{"compound": "α-cristobalite SiO2(101) with 4.9 single silanols per nm²", "system": "etch step (*O)3Si(CF3) + HF(g) → (*O)3SiF + CHF3(g) (HF replacing CF3), 1.63 nm² cell", "method": "HSE06-D3(BJ)//r²SCAN+rVV10", "lowest unoccupied level of the slab (after the step, with any gaseous product gone, relative to vacuum) [eV]": -1.40}
{"compound": "Si(111) with a monolayer of H (one on each outermost Si atom)", "system": "etch step (*Si)GeH3 + H2O(g) → *SiH + GeH3(OH)(g) (H2O breaking the last Ge-Si back bond), computational cell spanning 1.15 nm² in the surface plane", "method": "r²SCAN+rVV10", "remark": "its k-points omit Γ, so the gap may be too wide", "lowest unoccupied level of the slab (after the step, with any gaseous product gone, relative to vacuum) [eV]": -3.62}
{"compound": "(0001) surface of β-Si3N4 terminated by OH (6.0 nm⁻²) and NH (6.0 nm⁻²)", "system": "etch step (*N)2(*NH)Si(OH) + HCl(g) → (*N)2(*NH)SiCl + H2O(g) (HCl replacing OH), computational cell spanning 1.50 nm² in the surface plane", "method": "r²SCAN+rVV10", "remark": "one edge is a state of the slab's back; the surface is metastable, as it has a lower form", "lowest unoccupied level of the slab (after the step, with any gaseous product gone, relative to vacuum) [eV]": -1.95}
{"compound": "H-terminated Ge(100)-(2×1) (one H per dimer atom)", "system": "etch step (*Ge)2(*GeH)GeH + HCl(g) → (*Ge)2(*GeH)GeCl + H2(g) (HCl replacing H), computational cell spanning 1.28 nm² in the surface plane", "method": "HSE06-D3(BJ)//r²SCAN+rVV10", "remark": "its k-points omit Γ, so the gap may be too wide", "lowest unoccupied level of the slab (after the step, with any gaseous product gone, relative to vacuum) [eV]": -3.67}
{"compound": "H/Si0.5Ge0.5(100)-(2×1) at a coverage of one H on each dimer atom", "system": "etch step (*GeH)(*Si)2SiF + HF(g) + H2O(g) → (*GeH)(*Si)SiF2 + *SiH + H2O(g) (HF breaking the Si-Si back bond, with H2O as the proton's relay), central Si, starting bonds to F/Si/Si/Ge = 1.62/2.35/2.36/2.46 Å, dissociation of the 2.36 Å bond, 1.22 nm² per cell", "method": "HSE06-D3(BJ)//r²SCAN+rVV10", "remark": "its k-points omit Γ, so the gap may be too wide; one random arrangement of the alloy", "lowest unoccupied level of the slab (after the step, with any gaseous product gone, relative to vacuum) [eV]": -3.46}